Simulation summary

Within r²SCAN, Zr3VCo8 [R3m] is found to have a nearest-neighbour spacing d(Co–Co) of 2.41 Å, a shortest Zr–Co distance of 2.75 Å and a shortest V–Co distance of 2.81 Å. Within r²SCAN+U, the silver nickel fluoride AgNiF4 [P2_1/c] is found to have a C11 of 132 GPa, a C12 of 95.4 GPa, a C13 of 75.0 GPa, a C22 of 133 GPa, a C23 of 82.3 GPa and a C33 of 140 GPa. Within r²SCAN+rVV10 shifted to the HSE06 gap, RbNaPbCl6 [P312] is found to have a refractive index in the long-wavelength limit of 1.73, a high-frequency relative permittivity of 2.98, a real refractive index (589 nm) of 1.79, a long-wavelength birefringence of 0.009, a Δn(589 nm) of 0.016 and a V-number of 13. Within r²SCAN+rVV10, C8H8Cl2O4S [P-1] is found to have an electric field gradient Vzz at S of -25.1 ×10²¹ V/m², an asymmetry parameter η of the S EFG tensor of 0.69, a S quadrupolar coupling constant CQ (absolute value) of 42.2 MHz and a frequency of the uppermost S NQR line of 22.7 MHz. the promethium terbium indium telluride PmTb2In3Te6 [C2/m] was studied in r²SCAN+rVV10, where its volume equals 33.7 Å3/atom. the nickel boride NiB4 [Cm] was studied in r²SCAN, where its C46 equals 49.9 GPa. the copper tin chloride Cu2Sn3Cl8 [C2/m] was studied in r²SCAN+rVV10, where its n(Cu 3d) per atom summed over filled states equals 9.8, its VBM-referenced center of mass of the occupied Cu 3d partial DOS equals -0.70 eV, its n(Sn 5s) per atom summed over filled states equals 2.0, its VBM-referenced center of mass of the occupied Sn 5s partial DOS equals -5.47 eV, its n(Sn 5p) per atom summed over filled states equals 1.3 and its n(Cl 3p) per atom summed over filled states equals 5.5. Within r²SCAN, the strontium bismuth fluoride SrBiF6 [R-3m] is found to have an average spin moment per Bi atom including induced moments of 0.30 μ_B and an average spin moment per F atom including induced moments of 0.09 μ_B.